La2AsTe in R3m, #160, iodine-for-tellurium substitution (I_Te), 1 in 13 by r²SCAN+D4 => substitution energy E_sub 0.3 eV
BaMg2N2O8 in P-3, #147 by MACE-MPA-0+D3(BJ) (machine-learned potential) => B0 55 GPa
ZrPt3Se5Te3 in P3m1, #156, neutral selenium-site vacancy (V_Se) (site 1 of 5), 36-atom cell by HSEsol => mean density of states in a window of roughly ±0.4 eV centred on EF 0.266 states/eV per atom
HfV2WN2 in P4mm, #99, (110) surface plane, 4.3 Å film by DFT-PBEsol => surface energy per unit area 2.1 J/m²
Ag2Sn3Se8 in C2/m, #12, (110) surface plane, 13.0 Å film by DFT-HSE06 => calculated Eg (direct) 1.329 eV
TiAgAl3 in R3m, #160, neutral titanium-on-aluminum antisite defect (Ti_Al) (next to 9 Al and 3 Ti), 35-atom cell, from the pure elements by DFT-PBEsol => E_f -0.4 eV
Sc4C3 in I-43d, #220, tungsten-for-scandium substitution (W_Sc), 1 in 16 by DFT-r2SCAN (remark: doubtful) => 589 nm refractive index 4.065
CaZnSn in F-43m, #216, (110) surface plane, 7.0 Å film by r²SCAN+D3(BJ)-ATM => surface energy per unit area 1.0 J/m²